With DFT-r2SCAN, we obtain for the (11-20) surface of MgRh4Zn3 (R-3m) (10.6 Å film) a work function Φ of 4.67 eV.
With DFT-r2SCAN, we obtain for YNbSn (100) (P4/nmm) (film thickness 4.2 Å) a work function Φ of 3.38 eV.
With DFT-PBEsol, we obtain for SrPt2Si (11-20) (P6222) (film thickness 7.2 Å) a work function Φ of 3.88 eV.
With DFT-PBEsol, we obtain for In2BiO5 (100) (C2/c) (film thickness 10.3 Å) (remark: doubtful: the cell's symmetry or starting geometry may have kept it from a lower structure) a work function Φ of 5.66 eV.
Calculations on Y4TaN5 (110) (I4) (film thickness 10.5 Å) with DFT-PBEsol yield a work function Φ of 2.14 eV.
With r2SCAN+D3(BJ)-ATM+SOC, we obtain for the (11-20) surface of AuCu5Sn6 (R-3) (10.8 Å film) a work function Φ of 4.49 eV.
With DFT-HSE06, we obtain for Ti4NiAl7 (001) (Immm) (film thickness 12.0 Å) a work function Φ of 4.25 eV.
With DFT-r2SCAN, we obtain for Sr3Au4Cu2 (001) (C2/m) (film thickness 8.4 Å) a work function Φ of 3.12 eV.